{"compound": "Cd4Zn2S3Te3", "space_group": "P3m1", "method": "DFT (PBEsol)", "lattice constant a [Å]": 4.256, "lattice constant c [Å]": 20.85, "density [g/cm³]": 5.378, "mean distance to the nearest neighbour [Å]": 2.497}